DFT-HSE06 predicts that a La dopant on a Eu site in cubic InPt₄Eu (F4̄3m, cubic) (1-in-4 replacement) has a substitutional energy of -1.27 eV.

DFT-r2SCAN predicts that a N dopant on a C site (next to 3 Ta and 3 Ti) in trigonal AlTaTi₂C₂ (P3̄m1, trigonal) (1-in-16 replacement) (remark: doubtful) has a substitutional energy of -1.21 eV.

r2SCAN+D3(BJ) predicts that a Sb dopant on a Se site (site 3 of 5) in monoclinic Pt₂Hf₂Se₅Te₃ (Pm, monoclinic) (1-in-10 replacement) has a substitutional energy of 1.84 eV.

DFT-PBEsol gives a Ba dopant on a Ca site in rhombohedral Cu₃CaS₃ (R3̄, rhombohedral) (1-in-8 replacement) a substitutional energy of 0.53 eV.

MACE-MPA-0 (machine-learned potential) gives a Nb dopant on a Ti site in cubic Ir₆Ti₂B (Fm3̄m, cubic) (1-in-8 replacement) a substitutional energy of 0.84 eV.

PET-OMAD-S (machine-learned potential) gives a S dopant on a Se site (5-fold site) in monoclinic ZrKSe₂F (P2₁/m, monoclinic) (1-in-16 replacement) a substitutional energy of -0.37 eV.

DFT-PBEsol gives Na substituting for Cr in TaCr2 (Fd-3m) (1 in 16) a substitutional energy of 4.74 eV.

DFT-PBEsol gives a Ga dopant on a B site (next to 3 As and 1 P) in trigonal In₃B₃P₅As (P3m1, trigonal) (1-in-9 replacement) a substitutional energy of -1.16 eV.

DFT-PBEsol gives a Ge dopant on an In site in tetragonal InPt₂MgBa (I4̄m2, tetragonal) (1-in-5 replacement) a substitutional energy of -0.16 eV.

DFT-PBEsol gives a Ru dopant on a Ni site (site 1 of 3) in monoclinic Ni₃Pt₅Si₈ (Pm, monoclinic) (1-in-6 replacement) a substitutional energy of -0.40 eV.

DFT-HSE06 predicts that an Ag dopant on an Au site in hexagonal AuHf₂N (P6₃/mmc, hexagonal) (1-in-8 replacement) (remark: doubtful: it includes the strain energy of another functional's geometry) has a substitutional energy of 0.93 eV.

MACE-MPA-0 (machine-learned potential) predicts that a Zr dopant on an Y site in trigonal ZnCuRhY₃Mg₃ (P3, trigonal) (1-in-9 replacement) has a substitutional energy of 0.57 eV.